Formula; Symmetry; Method; Result; lab value
Zr4C3O; C2/m; DFT-r2SCAN; formation enthalpy -1.53 eV/atom; -
rock-salt YP; Fm-3m; r²SCAN+rVV10; "spin polarization of the current (negative for minority spin) 0.00 %; rms Fermi velocity 6.06 10⁵ m/s; lowest intraband plasma frequency over all polarization directions 1.81 eV; electron mean free path–resistivity product λρ_0 93.4 10⁻¹⁶ Ω m²; (ρλ)_min (best transport axis) 93.4 10⁻¹⁶ Ω m²; (ρλ)_max (worst axis) 93.4 10⁻¹⁶ Ω m²"; -
Sn3SrTe4; Pm; r²SCAN+rVV10; "density 5.90 g/cc; signed distance to the hull of all other phases (positive above) 27 meV/atom; cohesive energy (E_coh) 3.49 eV/atom"; -
ZrAs2; Pnma; DFT-r2SCAN; "r2SCAN product λ⟨ω²⟩ of EPC constant and mean square phonon frequency 66 meV²; ω_ln 18.8 meV"; -
CdPb3Se4; Pm-3m; vdW-DF3-opt2; net magnetization 0.00 μB per atom; -
CeMnTeO6; P-31c; r²SCAN+U; "G 55 GPa; elastic modulus 147 GPa"; -
V4SrO10; P-1; r²SCAN+DMFT at 600 K with no U on the anions, paramagnetic, at long wavelengths; DMFT refractive index n in the long-wavelength limit 2.54; -
AuNb3; Pm-3n; r²SCAN, quasi-harmonic to first order; "mean linear thermal expansion coefficient at 300 K from r2SCAN 8.3 ppm/K; linear thermal expansivity α averaged from 300 K to 1000 K using the r2SCAN meta-GGA 8.6 ppm/K; thermodynamic Gruneisen parameter γ_th at T = 300 K from the r2SCAN meta-GGA 2.03; r2SCAN thermal pressure coefficient at 300 K 4.74 MPa/K"; -
Sn3NiY3; C2/m; DFT-r2SCAN; net magnetization 0.00 μB per atom; -
(102) Th2BaS5 surface; P21/c; r²SCAN+rVV10; γ_surf 0.83 J m⁻²; -
SnS2; Fd-3m; DFT-r2SCAN; formation enthalpy -0.49 eV/atom; SnS2 (P-3m1): formation enthalpy = -40 kcal/mol (298 K)
TlSc; P4/mmm; DFT-r2SCAN; "G 32 GPa; elastic modulus 83 GPa"; -
AcSiS3; P21/c; r²SCANh; "calculated direct gap E_g^dir 3.86 eV; calculated band gap including spin-orbit coupling 3.72 eV; density 4.68 g/cc; signed distance to the hull of all other phases (positive above) -21 meV/atom"; -
TiHf2O6; P42/mnm; r²SCANh; static dielectric constant ε_0 45.2; -
Ca5CrN5; C2/m; r²SCAN+rVV10; "aa component of the lattice thermal conductivity tensor at 300 K (BTE with r2SCAN force constants) 4.19 W m-1 K-1; κ_lat,b (300 K, BTE, r2SCAN) 4.42 W m-1 K-1; c-axis κ_lat at 300 K from first-principles Boltzmann transport (r²SCAN) 2.73 W m-1 K-1; cutoff MFP giving half of the total lattice thermal conductivity at 300 K by the BTE with the r2SCAN meta-GGA 40.2 nm; isotopically pure average lattice thermal conductivity at 300 K (r2SCAN, BTE) 3.85 W m-1 K-1; four-phonon (4ph) share of scattering among the phonons responsible for heat transport at 300 K from the Peierls–Boltzmann equation in r2SCAN 5.7 %"; -
Li(C2H3N)(BF4); P21/c; DD-r²SCANH; calculated bandgap 12.21 eV; -